Computed values

[DFT (LDA)] La2GeBr2 (P-3m1, no. 164), Br_{i} (q = 0), 35-atom cell, μi = μi(pure element) (remark: doubtful: it includes the strain energy of another functional's geometry): formation enthalpy = -1.23 eV
[rVV10] Ta2MnFe (P4/mmm, no. 123): DOS within ~0.2 eV of EF = 0.658 states/eV per atom, average vF = 3.672 10⁵ m/s, spin polarisation near the Fermi level = 58.73 %, maximum local spin moment = 0.969 Bohr magnetons
[r2SCAN+SOC] LaGa3 (C2/m, no. 12) (remark: doubtful: it includes the strain energy of another functional's geometry): enthalpy of formation = -0.68 eV/atom
[DFT-PBEsol] (100)-oriented SrScPd2Al surface (I-4m2, no. 119), 8.5-Å-thick slab: specific surface energy = 1.13 J m⁻²
[DFT (r2SCAN)] Ca3PdGa3Ge2 (P31m), Sn substituting for Ge, 1 in 6: energy of substitution = 0.38 eV
[MACE-MPA-0 (machine-learned potential)] TmAuSn (F-43m, no. 216), Zr_{Tm}, substitution level 1/8: energy of substitution = 1.12 eV
[DFT (r2SCAN)] PdIn6 (P4/mmm, no. 123): a-axis length = 4.533 Å, lattice parameter c = 8.365 Å
[optPBE-vdW] CoPtSe4 (P2/m, no. 10): V/N = 20.1 Å³/atom
[DFT (r2SCAN)] (10-11)-oriented Mg2LaAs2 surface (P-3m1, no. 164), 10.0-Å-thick slab: mean NN distance = 2.689 Å, slab thickness between the outermost nuclei = 9.204 Å, separation of the closest pair of atoms = 2.545 Å
[GAM] AgNbSe3 (Cmcm, no. 63) (remark: doubtful: it includes the strain energy of another functional's geometry): enthalpy of formation = -0.17 eV/atom
[DFT (r2SCAN)] TiNbV (P4/nmm, no. 129): calculated bandgap = 0.00 eV
[optPBE-vdW] Y2ZrCo2 (Immm, no. 71) (remark: doubtful: it includes the strain energy of another functional's geometry): enthalpy of formation = -0.27 eV/atom
[DFT (r2SCAN)] Sr2Mg4Sn3Bi (P-4m2): a-axis length = 4.905 Å, lattice parameter c = 11.96 Å
[DFT-PBEsol] (100)-oriented NbFe4B2 surface (Cmmm, no. 65), 8.4-Å-thick slab: specific surface energy = 3.55 J m⁻²
[DFT-PBEsol] MoSi2-type Au2Al (I4/mmm, no. 139), Co_{Al}, substitution level 1/9: energy of substitution = 1.67 eV
[rev-vdW-DF2] NaOsOCl4 (C2/m, no. 12), nanosheet, layer count 1 (remark: doubtful): cleaving energy = 0.22 J m⁻²